* Rb₂CuAgZn₂S₄ (C2/m): PET-MAD-S 1.6 (machine-learned potential) bulk modulus B_0 24 GPa
* YScAg₄ (P4/mmm): PBEsol bulk modulus B_0 96 GPa
* ordered Mg₀.₅Cd₀.₂₅Hg₀.₂₅Se₀.₂₅Te₀.₇₅ (Pm): PBEsol bulk modulus B_0 41 GPa
* TaAg₃Pt₅ (Imm2): PET-OMAD-S (machine-learned potential) bulk modulus B_0 205 GPa
* Co₂ZnSi (Fm-3m): MACE-MPA-0 (machine-learned potential) bulk modulus B_0 209 GPa
* Li₃Nb₂VCo₃Al₃ (Cc): PET-OMat-S (machine-learned potential) bulk modulus B_0 120 GPa
* Nb₂CoAl₃ (P6₃/mmc): PBEsol bulk modulus B_0 171 GPa
* V₃C₂ (P4/mbm): r2SCAN bulk modulus B_0 301 GPa
* Be6NiZn (R-3m): PET-OMat-S (machine-learned potential) bulk modulus B_0 130 GPa
* MgHg₂SeTe₂ (Cm): PBEsol bulk modulus B_0 42 GPa
* Ni₂AuSn (I4/mmm): PBEsol bulk modulus B_0 172 GPa
* ordered ZnSe₀.₂₅Te₀.₅S₀.₂₅ (Cm): PBEsol bulk modulus B_0 59 GPa